Calculated properties

m-ZrO<sub>2</sub>, germanium–fluorine complex (Ge<sub>Zr</sub>–F<sub>i</sub>), charge -1, on the O site with 3 Zr at 2.05 to 2.16 Å, atom: O with 1 Ge at 1.83 Å and 3 Zr at 2.26 to 2.44 Å, 1.8 Å from the defect | HSE06 ΔSCF on r2SCAN geometries (remark: such values missed their lab check) | core-level O 1s binding-energy shift (relative to the same site in the perfect crystal): 0.55 eV | core-level O 1s binding-energy shift (relative to the mean over O's sites in the perfect crystal): 0.80 eV
amorphous InGaZnO4 of low density (5.53 g/cm³), O atom (neighbours Zn at 1.95 Å (which has 4 O), Zn at 1.96 Å (5 O), In at 2.21 Å (6 O), In at 2.28 Å (6 O)), defect-free, quenched sample 8 | HSE06 ΔSCF on r2SCAN geometries (remark: not checked against measurements; a learned potential made the glass) | core-level O 1s binding-energy shift (relative to its element's mean in the defect-free film): -0.85 eV
(100)-oriented orthorhombic Hf<sub>0.5</sub>Zr<sub>0.5</sub>O<sub>2</sub> on amorphous SiO<sub>2</sub>, O atom (bonded to 2 Hf at 2.09 to 2.10 Å and 1 Zr at 2.21 Å; 0.3 Å from the defect's centre; 5.5 Å into the orthorhombic Hf0.5Zr0.5O2 from the interface) at an O vacancy (charge +2; 5.7 Å into the orthorhombic Hf0.5Zr0.5O2 from the interface) in a stack | HSE06 ΔSCF (remark: atoms' shifts narrowly missed their lab check; one small model of the interface; the alloy is an ordered stand-in; atoms move off their sites; the defect has rebonded away from its first site) | core-level O 1s binding-energy shift (relative to the same atom without the defect): 1.16 eV
a-In–Ga–Zn–O with cation ratio In:Ga:Zn = 1:3:6, O atom (neighbours Ga at 1.80 Å (which has 3 O), Ga at 1.85 Å (3 O), Zn at 2.03 Å (4 O); 2.58 Å from the defect) at an O vacancy holding one H (charge -1; as H on metal; the missing O was bonded to 1 Ga and 3 Zn; nearest metals Ga at 1.8 Å, Zn at 1.9 Å, Zn at 2.2 Å, Zn at 2.6 Å and Zn at 3.3 Å) | LAK ΔSCF on r2SCAN geometries (remark: not checked against measurements; a learned potential made the glass; metals trap two of the electrons, and in HSE06 such forms are almost never as stable as charge +1; without the cell's charged background, about 0.2 eV higher per unit of positive charge) | core-level O 1s binding-energy shift (relative to its element's mean in the defect-free film): 0.18 eV
amorphous In-Ga-Zn oxide (In:Ga:Zn = 2:2:1), O atom (of a hydroxyl; neighbours Ga at 1.88 Å (which has 4 O), In at 2.13 Å (5 O); H at 0.972 Å; 0.97 Å from the defect) at interstitial H (charge -1; as a hydroxyl; nearest metals Ga at 2.3 Å, In at 2.7 Å, Ga at 2.9 Å, In at 2.9 Å and Ga at 2.9 Å) | LAK ΔSCF on r2SCAN geometries (remark: a learned potential made the glass; metals trap two of the electrons, and in HSE06 such forms are almost never as stable as charge +1; without the cell's charged background, about 0.2 eV higher per unit of positive charge) | core-level O 1s binding-energy shift (relative to its element's mean in the defect-free film): 2.28 eV
Cu2O (Pn-3m), vacancy of O, charge 0, atom: O with 4 Cu at 1.85 to 1.94 Å, 3.4 Å from the defect | PBEsol ΔSCF on r2SCAN geometries (remark: such values missed their lab check) | core-level O 1s binding-energy shift (relative to the perfect crystal): -0.31 eV
Mo(110)-(2×1) with 0.5 ML of O in threefold hollow sites, O atom (bonded to C and Hf; one of 2 alike) of intact adsorbed Hf(OMe)4, adsorbate coverage of 0.89 per nm² | r2SCAN ΔSCF on r2SCAN+rVV10 geometries (remark: not checked against measurements; the hole is probably overscreened in this small cell) | core-level O 1s binding-energy shift (relative to O bonded to C and Hf in gaseous Hf(OMe)4, after adding the adsorbate-free surface's work function): -0.45 eV | final-state (screening) part of the O 1s shift (relative to O bonded to C and Hf in gaseous Hf(OMe)4, after adding the adsorbate-free surface's work function): -1.54 eV
SiO2 on Si(111), O atom (bonded to 2 Si at 1.59 to 1.78 Å with an angle of 120°; 2.3 Å from the defect's centre; 5.8 Å into the amorphous SiO2 from the interface) at interstitial H (charge -1; 6.0 Å into the amorphous SiO2 from the interface) in a stack | PBEsol ΔSCF on HSE06 geometries (remark: atoms' shifts narrowly missed their lab check; one small model of the interface) | core-level O 1s binding-energy shift (relative to the same atom without the defect): -2.44 eV | initial-state part of the O 1s shift (relative to the same atom without the defect): -1.98 eV | final-state (screening) part of the O 1s shift (relative to the same atom without the defect): -0.46 eV
amorphous In-Ga oxide (In:Ga = 3:1), O atom (of a hydroxyl; neighbours Ga at 2.12 Å (which has 5 O), In at 2.23 Å (5 O), In at 2.25 Å (5 O); H at 0.989 Å; 0.99 Å from the defect) at interstitial H (charge +1; as a hydroxyl; nearest metals In at 2.4 Å, Ga at 2.6 Å, In at 2.7 Å, In at 2.9 Å and Ga at 3.2 Å) | LAK ΔSCF on r2SCAN geometries (remark: a learned potential made the glass; without the cell's charged background, about 0.2 eV higher per unit of positive charge) | core-level O 1s binding-energy shift (relative to its element's mean in the defect-free film): 2.36 eV
TiN(001)/a-HfO<sub>2</sub>/TiN(001) stack with 5.2 extra O atoms per nm², O atom (bonded to 1 Mg at 1.91 Å and 2 Hf at 2.00 to 2.04 Å; bonded to the added Mg; 4.2 Å into the amorphous HfO2 from the electrode's outer plane) at Mg on Hf's site (3.1 Å into the amorphous HfO2 from the electrode's outer plane) in a stack | LAK ΔSCF on r2SCAN geometries (remark: atoms' shifts narrowly missed their lab check; one small model of the interface; the stack has a lower, rebuilt form) | core-level O 1s binding-energy shift (relative to the same atom without the defect): -0.45 eV
ordered Hf<sub>0.5</sub>Zr<sub>0.5</sub>O<sub>2</sub> (#7), nitrogen–vacancy complex (N<sub>O</sub>–Va<sub>O</sub>), polar orthorhombic phase, Hf and Zr in alternate (001) planes, charge +1, on the O site with 2 Hf at 2.04 to 2.13 Å and 1 Zr at 2.17 Å and the O site with 2 Hf at 2.13 to 2.25 Å and 2 Zr at 2.13 to 2.26 Å, atom: O with 2 Hf at 2.04 to 2.15 Å and 2 Zr at 2.20 to 2.33 Å, 4.3 Å from the defect | r2SCAN ΔSCF (remark: such values missed their lab check) | core-level O 1s binding-energy shift (relative to the same site in the perfect crystal): 0.55 eV | core-level O 1s binding-energy shift (relative to the mean over O's sites in the perfect crystal): 0.77 eV | initial-state part of the O 1s shift (relative to the same site in the perfect crystal): 0.53 eV | final-state (screening) part of the O 1s shift (relative to the same site in the perfect crystal): 0.02 eV
amorphous Al<sub>2</sub>O<sub>3</sub> on the (001) surface of SnO, O atom (bonded to 4 Sn at 2.19 to 2.25 Å; 2.9 Å into the SnO from the interface) in a stack | r2SCAN ΔSCF on HSE06+D3(BJ) geometries (remark: atoms' shifts narrowly missed their lab check; one small model of the interface) | core-level O 1s binding-energy shift (relative to the mean line inside the SnO): -0.10 eV
amorphous In-Ga-Zn oxide (In:Ga:Zn = 4:1:1), O atom (neighbours Zn at 1.94 Å (which has 4 O), In at 2.09 Å (6 O), In at 2.11 Å (5 O); 2.63 Å from the defect) at interstitial H (charge -1; as H on metal; nearest metals In at 1.8 Å, In at 2.1 Å, Zn at 2.2 Å, Zn at 2.8 Å and Ga at 3.0 Å) | r2SCAN ΔSCF (remark: not checked against measurements; a learned potential made the glass; the structure isn't a minimum in HSE06; usually not the lowest form at this charge; without the cell's charged background, about 0.2 eV higher per unit of positive charge) | core-level O 1s binding-energy shift (relative to its element's mean in the defect-free film): -0.76 eV
amorphous HfO<sub>2</sub> surface at a coverage of 6.7 OH per nm², O atom (bonded to H and C, and to Hf of the surface; donating an H bond to O) of intact adsorbed MeOH, adsorbate coverage of 0.84 per nm² | PBEsol ΔSCF on r2SCAN+rVV10 geometries (remark: not checked against measurements; one small patch, and a learned potential made the glass) | core-level O 1s binding-energy shift (relative to O bonded to H and C in gaseous MeOH): -1.52 eV
a-SiO<sub>2</sub> on a-InGaZnO<sub>4</sub>, O atom (bonded to 3 Si at 1.76 to 1.81 Å; 4.7 Å from the defect's centre; 5.7 Å into the amorphous SiO2 from the interface) at an O vacancy (charge +2; 3.0 Å into the amorphous SiO2 from the interface) in a stack | HSE06 ΔSCF (remark: atoms' shifts narrowly missed their lab check; one small model of the interface; includes a wider rearrangement of the stack; atoms move off their sites; includes this model's interface dipole; not converged with the cell's size) | core-level O 1s binding-energy shift (relative to the mean line inside the amorphous InGaZnO4 without the defect): 4.61 eV
a-In–Ga–Zn–O with cation ratio In:Ga:Zn = 1:1:4, O atom (neighbours Ga at 1.84 Å (which has 3 O), Zn at 1.96 Å (4 O), In at 2.07 Å (6 O); 3.0 Å from the defect) at an O vacancy (charge 0; the missing O was bonded to 1 Ga and 2 Zn; nearest metals Zn at 1.5 Å, Ga at 1.6 Å, Zn at 1.8 Å, Zn at 3.4 Å and In at 3.6 Å) | r2SCAN ΔSCF (remark: not checked against measurements; a learned potential made the glass) | core-level O 1s binding-energy shift (relative to its element's mean in the defect-free film): -0.54 eV
amorphous SiO<sub>2</sub> on (010) β-Ga<sub>2</sub>O<sub>3</sub>, O atom (bonded to 2 Si at 1.61 to 1.62 Å with an angle of 140°; 6.2 Å into the amorphous SiO2 from the interface) in a stack | PBEsol ΔSCF on HSE06 geometries (remark: atoms' shifts narrowly missed their lab check; one small model of the interface; includes this model's interface dipole) | core-level O 1s binding-energy shift (relative to the mean line inside the β-Ga2O3): 1.02 eV | initial-state part of the O 1s shift (relative to the mean line inside the β-Ga2O3): -0.52 eV | final-state (screening) part of the O 1s shift (relative to the mean line inside the β-Ga2O3): 1.54 eV
alpha-quartz SiO2 (P3221), Al on Si's site next to Ge on Si's site, charge -1, atom: O with 1 Ge at 1.70 Å and 1 Al at 1.74 Å, 1.7 Å from the defect | HSE06 ΔSCF on r2SCAN geometries (remark: such values missed their lab check) | core-level O 1s binding-energy shift (relative to the perfect crystal): -2.32 eV
amorphous In-Ga-Zn oxide (In:Ga:Zn = 5:1:3), O atom (neighbours In at 2.03 Å (which has 6 O), In at 2.08 Å (6 O), Zn at 2.11 Å (5 O), In at 2.27 Å (6 O)), defect-free, quenched sample 2 | r2SCAN ΔSCF (remark: not checked against measurements; a learned potential made the glass) | core-level O 1s binding-energy shift (relative to its element's mean in the defect-free film): 0.07 eV
amorphous HfO2 between W(110) electrodes, O atom (bonded to 1 W at 1.98 Å and 3 Hf at 2.16 to 2.55 Å; 2.2 Å into the amorphous HfO2 from the electrode's outer plane) in a stack | r2SCAN ΔSCF (remark: atoms' shifts narrowly missed their lab check; one small model of the interface; the stack has a lower, rebuilt form; the shift's zero is unsure by a few tenths of an eV) | core-level O 1s binding-energy shift (relative to the mean line 3 to 5.5 Å from the metal in the amorphous HfO2): -0.12 eV
β-Ga2O3 (C2/m), Zn on Ga's site next to interstitial H, charge 0, on the Ga site with 4 O at 1.84 to 1.87 Å, atom: O with 1 H at 1.03 Å, 2 Ga at 1.90 to 2.03 Å and 1 Zn at 2.05 Å, 1.0 Å from the defect | r2SCAN ΔSCF (remark: such values missed their lab check) | core-level O 1s binding-energy shift (relative to the same site in the perfect crystal): 1.36 eV | core-level O 1s binding-energy shift (relative to the mean over O's sites in the perfect crystal): 1.48 eV | initial-state part of the O 1s shift (relative to the same site in the perfect crystal): 1.13 eV | final-state (screening) part of the O 1s shift (relative to the same site in the perfect crystal): 0.23 eV
amorphous In-Ga-Zn oxide (In:Ga:Zn = 2:1:2), O atom (neighbours In at 2.11 Å (which has 5 O), In at 2.18 Å (6 O), In at 2.18 Å (6 O), In at 2.46 Å (6 O)), defect-free, quenched sample 2 | LAK ΔSCF on r2SCAN geometries (remark: not checked against measurements; a learned potential made the glass) | core-level O 1s binding-energy shift (relative to its element's mean in the defect-free film): -0.16 eV
bare hexagonal La2O3(0001), surface O atom (bonded to 2 La, and to Hf of the adsorbate; 1.1 Å above the adsorbate-free surface's top heavy atom) beside the adsorbed product of the step Hf(NMe2)4 → Hf(NMe2)3* + NMe2*, coverage 0.83 per nm² | r2SCAN ΔSCF on r2SCAN+rVV10 geometries (remark: its lab check passed, but had no case like this; the substrate's O line converged slowly; the product may have lower forms; a little less sure, as it converged slowly) | core-level O 1s binding-energy shift (relative to the substrate's own line): 0.18 eV | final-state (screening) part of the O 1s shift (relative to the substrate's own line): 0.24 eV
ZrSiO<sub>4</sub> (#141), vacancy–vacancy complex (Va<sub>O</sub>–Va<sub>O</sub>), charge 0, atom: O with 1 Si at 1.64 Å and 2 Zr at 2.14 to 2.21 Å, 2.4 Å from the defect | r2SCAN ΔSCF (remark: such values missed their lab check) | core-level O 1s binding-energy shift (relative to the perfect crystal): 0.11 eV | initial-state part of the O 1s shift (relative to the perfect crystal): 0.24 eV | final-state (screening) part of the O 1s shift (relative to the perfect crystal): -0.13 eV
La-doped HfO<sub>2</sub>/SiO<sub>2</sub> gate stack on Si(001), O atom (bonded to 2 Si at 1.65 to 1.66 Å with an angle of 140°; 1.7 Å from the defect's centre; at the Si/SiO2 interface at the channel's lower face) at a Si dangling bond (backed by two Si and one O) (charge 0; spin moment 1 μB; 0.4 Å into the Si from the Si/SiO2 interface at the channel's lower face) in a stack | HSE06 ΔSCF (remark: atoms' shifts narrowly missed their lab check; one small model of the interface; the mean of any spin-split line) | core-level O 1s binding-energy shift (relative to the mean line inside the amorphous SiO2 on the channel's upper face without the defect): -1.32 eV
rock-salt MgO, boron incorporated on the magnesium sublattice, charge +1, atom: O with 5 Mg at 2.00 to 2.06 Å, 2.9 Å from the defect | PBEsol ΔSCF on r2SCAN geometries (remark: such values missed their lab check) | core-level O 1s binding-energy shift (relative to the perfect crystal): -0.36 eV
amorphous oxide of Ga and Zn in the atomic ratio 1:1, O atom (neighbours Ga at 1.85 Å (which has 4 O), Ga at 1.92 Å (4 O), Ga at 2.01 Å (5 O), Zn at 2.22 Å (4 O); 2.58 Å from the defect) at an O vacancy (charge +2; the missing O was bonded to 1 Ga and 3 Zn; nearest metals Ga at 2.1 Å, Zn at 2.2 Å, Zn at 2.2 Å, Zn at 2.2 Å and Ga at 3.0 Å) | LAK ΔSCF on r2SCAN geometries (remark: not checked against measurements; a learned potential made the glass; includes a lasting rearrangement of the glass; without the cell's charged background, about 0.2 eV higher per unit of positive charge) | core-level O 1s binding-energy shift (relative to its element's mean in the defect-free film): 0.71 eV
a-In–Ga–Zn–O with cation ratio In:Ga:Zn = 10:1:1, O atom (neighbours In at 2.11 Å (which has 5 O), In at 2.25 Å (6 O), In at 2.25 Å (5 O), In at 2.30 Å (5 O)), non-defective cell, melt-quench realization 4 | HSE06 ΔSCF on r2SCAN geometries (remark: not checked against measurements; a learned potential made the glass) | core-level O 1s binding-energy shift (relative to its element's mean in the defect-free film): 0.34 eV
amorphous In-Ga-Zn oxide (In:Ga:Zn = 3:1:2), O atom (of a hydroxyl; neighbours Zn at 2.05 Å (which has 4 O), In at 2.39 Å (4 O), In at 2.64 Å (6 O); H at 0.977 Å; 0.98 Å from the defect) at interstitial H (charge -1; as a hydroxyl; nearest metals Zn at 2.3 Å, Zn at 2.5 Å, In at 2.6 Å, In at 2.6 Å and In at 2.9 Å) | HSE06 ΔSCF on r2SCAN geometries (remark: a learned potential made the glass; it may ionize in a larger cell; metals trap two of the electrons, and in HSE06 such forms are almost never as stable as charge +1; without the cell's charged background, about 0.2 eV higher per unit of positive charge) | core-level O 1s binding-energy shift (relative to its element's mean in the defect-free film): 0.70 eV
bare (010) surface of NiSi (space group Pnma, b < a and b < c), O atom (in C2F3O; bonded to C, and to Si of the surface) of reacted CF3COOH (split into OH (on Si) and C2F3O (on Ni and Si)), adsorbate coverage of 0.89 per nm² | PBEsol ΔSCF on r2SCAN+rVV10 geometries (remark: not checked against measurements; the thin slab distorts; the surface is metastable, as it has a lower form; other products may be lower) | core-level O 1s binding-energy shift (relative to O bonded to C in gaseous CF3COOH, after adding the adsorbate-free surface's work function): -3.29 eV
amorphous form of In<sub>2</sub>O<sub>3</sub>, O atom (neighbours In at 2.11 Å (which has 5 O), In at 2.11 Å (5 O), In at 2.15 Å (5 O), In at 2.30 Å (5 O)), non-defective cell, melt-quench realization 3 | LAK ΔSCF on r2SCAN geometries (remark: not checked against measurements; a learned potential made the glass) | core-level O 1s binding-energy shift (relative to its element's mean in the defect-free film): 0.71 eV
β-Si<sub>3</sub>N<sub>4</sub>(0001) termination carrying 6.0 NH<sub>2</sub> + 6.0 NH per nm², O atom (bonded to N of the surface; accepting 2 H bonds from N) of adsorbed atomic O, adsorbate coverage of 0.67 per nm² | r2SCAN ΔSCF on r2SCAN+rVV10 geometries (remark: not checked against measurements; at best metastable, as a reacted form is lower) | core-level O 1s binding-energy shift (relative to O bonded to 2 H in gaseous H2O): -5.36 eV | initial-state part of the O 1s shift (relative to O bonded to 2 H in gaseous H2O): -2.16 eV | final-state (screening) part of the O 1s shift (relative to O bonded to 2 H in gaseous H2O): -3.20 eV